DFT results

Task: estimate the DFT (PBE) result for Zn3HgCdPbSe6 (space group #8) (remark: doubtful).
Answer: harmonic average of the effective mass of holes over crystal directions 1.252 m_0

Task: estimate the DFT (PBEsol) result for LaLi3CSe (space group #156).
Answer: harmonic average of the effective mass of holes over crystal directions 1.087 m_0

Q: What does rev-vdW-DF2 give for a free-standing 2D crystal of BiSbSeTe2 (space group #12) (1L nanosheet) (remark: doubtful)?
A: The harmonic average of the effective mass of holes over crystal directions is 0.264 m_0.

Q: What does DFT-LDA give for a free-standing 2D crystal of W2S3Se (space group #6) (N = 2 layers)?
A: The harmonic average of the effective mass of holes over crystal directions is 0.920 m_0.

Task: estimate the PW91 result for Mg5HgS4Se2 (space group #8).
Answer: harmonic average of the effective mass of holes over crystal directions 0.581 m_0

Q: What does DFT (PBEsol) give for NbTaScYO8 (space group #3) (remark: doubtful)?
A: The harmonic average of the effective mass of holes over crystal directions is 2.362 m_0.

Task: estimate the DFT-LDA result for BaSrF2Cl2 (space group Imma).
Answer: harmonic average of the effective mass of holes over crystal directions 1.374 m_0, Hill-averaged shear modulus GH 24.45 GPa, Young's modulus E in the Hill approximation 64.32 GPa, highest Γ-point phonon frequency of the simulation cell 323.0 cm^-1, E_mix (ref. SrFCl and BaFCl, both P4/nmm) 13.96 meV/atom and Poisson's ratio (Hill) 0.315

Q: What does r2SCAN+rVV10 give for Hf2S3Se (space group #8)?
A: The harmonic average of the effective mass of holes over crystal directions is 0.407 m_0.

Task: estimate the mBJ result for alpha-quartz SiO2 (space group #154) (remark: doubtful).
Answer: harmonic average of the effective mass of holes over crystal directions 4.044 m_0

Task: estimate the r2SCAN meta-GGA result for TiHf3La4O14 (space group #166).
Answer: harmonic average of the effective mass of holes over crystal directions 0.709 m_0 and E_mix (ref. La2Ti2O7 and La2Hf2O7, both Fd-3m) 2.216 meV/atom

Task: estimate the LAK result for Mg4PbCaS6O24 (space group #147).
Answer: harmonic average of the effective mass of holes over crystal directions 5.293 m_0

Q: What does DFT-LDA give for GeSb2Se4 (space group #160) (remark: doubtful: the gap is so narrow that the bands may be inverted)?
A: The harmonic average of the effective mass of holes over crystal directions is 0.143 m_0.

Task: estimate the r2SCAN meta-GGA result for Sb4S3Te3 (space group #8).
Answer: harmonic average of the effective mass of holes over crystal directions 0.128 m_0

Q: What does DFT (PBE) give for GeCSi10 (space group #8)?
A: The harmonic average of the effective mass of holes over crystal directions is 0.239 m_0, the Hill-averaged shear modulus GH is 68.32 GPa, the Young's modulus E in the Hill approximation is 165.4 GPa, the highest Γ-point phonon frequency of the simulation cell is 649.6 cm^-1, the E_mix (ref. GeSi5 and CSi5, both C2/m) is -5.433 meV/atom and the Poisson's ratio (Hill) is 0.211.

Q: What does mBJ give for YSc2Al3N6 (space group P2/m)?
A: The harmonic average of the effective mass of holes over crystal directions is 0.410 m_0.

Task: estimate the DFT (PBE) result for La3YAl4O12 (space group Im-3m) (remark: doubtful).
Answer: harmonic average of the effective mass of holes over crystal directions 0.861 m_0

Task: estimate the LAK result for a free-standing 2D crystal of Sn3ZrSe8 (space group #164) (1L nanosheet).
Answer: harmonic average of the effective mass of holes over crystal directions 0.498 m_0

Task: estimate the DFT (PBEsol) result for Zn6Se2STe3 (space group #157).
Answer: harmonic average of the effective mass of holes over crystal directions 0.215 m_0, Hill-averaged shear modulus GH 25.84 GPa, Young's modulus E in the Hill approximation 67.39 GPa, highest Γ-point phonon frequency of the simulation cell 297.6 cm^-1 and E_mix (ref. Zn2SeTe and Zn2STe, both P3m1) -1.542 meV/atom

Task: estimate the DFT-LDA result for a free-standing 2D crystal of orthorhombic GeS (N = 4 layers) (remark: doubtful).
Answer: harmonic average of the effective mass of holes over crystal directions 0.370 m_0

Task: estimate the DFT (PBEsol) result for Ta2LiNaO6 (space group #146) (remark: doubtful).
Answer: harmonic average of the effective mass of holes over crystal directions 2.180 m_0

Task: estimate the r2SCAN+D3(BJ)-ATM result for Bi2Sb2Se3Te3 (space group #8).
Answer: harmonic average of the effective mass of holes over crystal directions 0.275 m_0

Q: What does r2SCAN+D3(BJ) give for AlInTe2 (space group #187)?
A: The harmonic average of the effective mass of holes over crystal directions is 0.315 m_0, the Hill-averaged shear modulus GH is 14.18 GPa, the Young's modulus E in the Hill approximation is 35.38 GPa, the stiffness matrix element C11 is 65.36 GPa, the stiffness matrix element C12 is 19.28 GPa and the stiffness matrix element C13 is 8.33 GPa.

Task: estimate the DFT (PBE) result for ZnCs6Se4 (space group #186).
Answer: harmonic average of the effective mass of holes over crystal directions 1.728 m_0

Task: estimate the DFT (PBEsol) result for In2AlPAs2 (space group Pm).
Answer: harmonic average of the effective mass of holes over crystal directions 0.091 m_0

Task: estimate the optB88-vdW result for Sn2Ge2Te3S3 (space group #4).
Answer: harmonic average of the effective mass of holes over crystal directions 0.736 m_0

Q: What does PBE+D3 give for Al2GaInO6 (space group #146) (remark: doubtful)?
A: The harmonic average of the effective mass of holes over crystal directions is 1.708 m_0.

Q: What does r2SCAN meta-GGA give for Al2Ga5InP6Sb2 (space group #42)?
A: The harmonic average of the effective mass of holes over crystal directions is 0.218 m_0 and the E_mix (ref. Ga3AlP3Sb and In3AlP3Sb, both Pmm2) is 1.926 meV/atom.

Task: estimate the mBJ result for Hf2AlRbS6 (space group #123) (remark: doubtful).
Answer: harmonic average of the effective mass of holes over crystal directions 0.985 m_0

Task: estimate the DFT (PBEsol) result for Ge2SnSiO8 (space group #1) (remark: doubtful).
Answer: harmonic average of the effective mass of holes over crystal directions 7.019 m_0

Task: estimate the DFT (PBE) result for Ga2LiNaCs4Cl12 (space group #160).
Answer: harmonic average of the effective mass of holes over crystal directions 2.099 m_0 and E_mix (ref. Cs2LiGaCl6 and Cs2NaGaCl6, both R-3m) 0.056 meV/atom

Task: estimate the DFT (PBE) result for TiSiCO6 (space group P2) (remark: doubtful).
Answer: harmonic average of the effective mass of holes over crystal directions 2.060 m_0

Q: What does r2SCAN+rVV10 give for Ga2SeS (space group #12)?
A: The harmonic average of the effective mass of holes over crystal directions is 0.377 m_0.